Simulation summary

[r²SCAN] Pd8Pb (I4/mmm): theoretical density = 12.43 g/cc, decomposition energy (negative if stable) = 5 meV/atom, cohesive energy of the solid = 4.09 eV per atom, density of states at the Fermi level = 1.13 per eV per atom
[r2SCAN+rVV10] Y30Sn6Te30S (P1), non-spin-polarized: E_f = -1.54 eV per atom
[r²SCAN] RhAuBe2 (Fm-3m): E_f = -0.43 eV per atom
[r2SCAN+rVV10] LiYGa4 (P-6m2): total magnetic moment per atom = 0.00 Bohr magnetons per atom
[r2SCAN+rVV10] Mg4TeSe3 (01-12) (R-3m): specific surface energy = 0.64 J/m2
[r²SCAN] TiGaAl2 (101) (I4/mmm): specific surface energy = 1.74 J/m2
[r²SCAN] Y3ZrRh4 (P4/mmm): atomic volume = 19.4 Å3/atom
[HSE06] Ca2MoO5 (C2): atomic volume = 15.1 Å3/atom
[r²SCAN] τ-boride Ti3Co20B6 (100): specific surface energy = 2.81 J/m2
[r²SCAN] La2NiZn (P21/m): elongation ratio of the Wulff shape = 1.11, particle flatness (Wulff model) = 1.245, largest {hkl} Wulff area fraction = 24 %, weighted surface energy of the Wulff shape = 0.80 J/m2, energy of formation for a particle 5 nanometres in size = -0.115 eV per atom, sphericity (Wulff construction) = 0.91
[r²SCAN] WGe2 (001) (Pnma): specific surface energy = 1.88 J/m2
[r²SCAN] Sr3Zn4Ge4 (Immm), (010) surface: specific surface energy = 0.94 J/m2
[r²SCAN] antiperovskite Ca3SnN: E_f = -0.95 eV per atom
[r²SCAN] CuGe2As3 (Cc): E_f = -0.06 eV per atom
[r2SCAN+rVV10] Li2CdSiSe4 (I-42m): theoretical density = 4.15 g/cc, decomposition energy (negative if stable) = 8 meV/atom, cohesive energy of the solid = 3.47 eV per atom
[r2SCAN+U+rVV10] perovskite InCrO3: smallest principal effective mass of holes = 2.75 m0, maximum eigenvalue of the hole effective-mass tensor = 5.34 m0, abs(E_v↑ − E_v↓) = 0.00 eV, energy separation to the next band at the valence band maximum = 0.13 eV
[the study of adsorption in HSE06 (starting from r2SCAN+rVV10's structures)] In2TeSe4 (100) (I4/m): HSE06 adsorption energy of CO = -0.08 eV
[DD-RSH-CAM with spin-orbit coupling] Ag2CdSiSe4 (I-42m): theoretical energy by which the lowest direct gap exceeds the band gap with the DD-RSH-CAM functional = 0.02 eV
[r²SCAN] ZrPdZn (P63/mmc), (11-20) surface: E_vac − E_F = 4.25 eV
[r²SCAN] Ce5CO4 (I4/m): theoretical energy gap = 0.00 eV
[HSE06] Cu2InSe2S (Cc): theoretical density = 5.40 g/cc, decomposition energy (negative if stable) = 58 meV/atom
[r2SCANh] η-Mo3Co3N: theoretical density = 9.46 g/cc, decomposition energy (negative if stable) = 59 meV/atom
[r²SCAN] AuSi (Imma): theoretical density = 6.94 g/cc, decomposition energy (negative if stable) = 333 meV/atom, cohesive energy of the solid = 3.72 eV per atom, density of states at the Fermi level = 0.32 per eV per atom
[r²SCAN] C40 TiSi2 (P6222), dilute Sb solute: Sb solution energy E_sol = 0.87 eV, dissolution energy of antimony at saturation = 0.87 eV, volume change per Sb solute atom = 9.7 Å3, heat of solution at saturation minus that from the element = 0.00 eV